HSE06 gives a nitrogen substitutional on oxygen (N<sub>O</sub>) in rutile stannic oxide (net magnetization 1 μB (q = +4), 2 μB (q = +3), metastable geometry for q = +3) (remark: it has rearranged away from the named sites; the same atoms are lower as another defect; one charge is never the lowest (negative U); such energies were too low in their lab check) a vertical excitation energy from the defect level to the CBM, initial charge state +3 of 1.43 eV and an E<sub>em</sub>^vert (h⁺ capture, initial q = +3) of 1.43 eV.
r2SCAN gives interstitial F next to interstitial O in diamond cubic Si (Fd-3m) (net spin 0 μB at charge +1 and 1 μB at charge 0) (remark: one charge is never the lowest (negative U); such energies were too low in their lab check) a vertical excitation energy from the defect level to the CBM, initial charge state 0 of 0.51 eV and an E<sub>em</sub>^vert (h⁺ capture, initial q = 0) of 0.26 eV.
HISS gives a magnesium substitutional on copper (Mg<sub>Cu</sub>) in cuprite (dicopper oxide) (net magnetization 1 μB (q = 0), 0 μB (q = -1), metastable geometry for q = -1) (remark: it has rearranged away from the named sites; such values missed their lab check) a vertical excitation energy from the defect level to the CBM, initial charge state -1 of 0.83 eV and an E<sub>em</sub>^vert (h⁺ capture, initial q = -1) of 2.03 eV.
HISS predicts that a vacant sulfur site (Va<sub>S</sub>) in zinc-blende ZnS (F-43m, cubic) (spin magnetic moments of 1 and 0 μB in charge states -1 and -2, respectively) (remark: such values missed their lab check) has a vertical excitation energy from the defect level to the CBM, initial charge state -2 of 1.08 eV and an E<sub>em</sub>^vert (h⁺ capture, initial q = -2) of 2.84 eV.
r2SCAN gives O on C's site next to Sc on Si's site in 4H-SiC (P63mc) (on the hexagonal site of C and the quasi-cubic site of Si, net spin 1 μB at charge 0 and 0 μB at charge -1) (remark: such energies were too low in their lab check) a vertical excitation energy from the defect level to the CBM, initial charge state -1 of 0.93 eV and an E<sub>em</sub>^vert (h⁺ capture, initial q = -1) of 1.67 eV.
HISS predicts that copper at an interstitial site neighboring a scandium substitutional on hafnium (Cu<sub>i</sub>–Sc<sub>Hf</sub>) in monoclinic hafnium dioxide (P2<sub>1</sub>/c, monoclinic) (net magnetization 0 μB (q = 0), 1 μB (q = -1), metastable geometry for q = 0) (remark: one charge is never the lowest (negative U); such values missed their lab check) has a vertical excitation energy from the defect level to the CBM, initial charge state -1 of 2.03 eV.
HISS predicts that hydrogen at an interstitial site neighboring a titanium substitutional on silicon (H<sub>i</sub>–Ti<sub>Si</sub>) in β-silicon nitride (P6<sub>3</sub>/m, hexagonal) (net magnetization 1 μB (q = -2), 0 μB (q = -3), metastable geometry for q = -2) (remark: a lower electronic state was found; the pair isn't bound at some charges; such values missed their lab check) has a vertical excitation energy from the defect level to the CBM, initial charge state -3 of 1.91 eV and an E<sub>em</sub>^vert (h⁺ capture, initial q = -3) of 4.72 eV.
HSE06 predicts that interstitial N in HfZrO4 (Pc) (net spin 0 μB at charge +1 and 1 μB at charge 0) (remark: such energies were too low in their lab check) has a vertical excitation energy from the defect level to the CBM, initial charge state 0 of 5.13 eV.
HSE06 predicts that a palladium substitutional on zirconium (Pd<sub>Zr</sub>) in monoclinic zirconium oxide (net magnetization 2 μB (q = +2), 1 μB (q = +1), metastable geometry for q = +1) (remark: the same atoms are lower as another defect; the host also self-traps holes; such energies were too low in their lab check) has a vertical hole photoionization energy of the defect in charge state +2 of 1.34 eV.
r2SCAN gives a copper substitutional on yttrium (Cu<sub>Y</sub>) in C-type yttrium(III) oxide (Y sublattice position coordinated by 6 O atoms, mean separation 2.28 Å, total spin magnetization 2 μB (charge state +2), 1 μB (charge state +1)) (remark: the same atoms are lower as another defect; the spin is unsure; one charge would lose its carrier to a band; the host also self-traps holes; such energies were too low in their lab check) a vertical hole photoionization energy of the defect in charge state +2 of 0.56 eV.
HSE06 gives a zinc substitutional on titanium (Zn<sub>Ti</sub>) in anatase (titania) (spin magnetic moments of 1 and 0 μB in charge states -1 and -2, respectively) (remark: one charge is never the lowest (negative U); the host also self-traps holes; such energies were too low in their lab check) a vertical hole photoionization energy of the defect in charge state -1 of 2.59 eV.
HISS gives an arsenic substitutional on aluminum (As<sub>Al</sub>) in alpha-aluminium oxide (R-3c, rhombohedral) (spin magnetic moments of 0 and 1 μB in charge states -2 and -3, respectively) (remark: one charge is never the lowest (negative U); such values missed their lab check) a vertical excitation energy from the defect level to the CBM, initial charge state -3 of 3.26 eV and an E<sub>em</sub>^vert (h⁺ capture, initial q = -3) of 6.19 eV.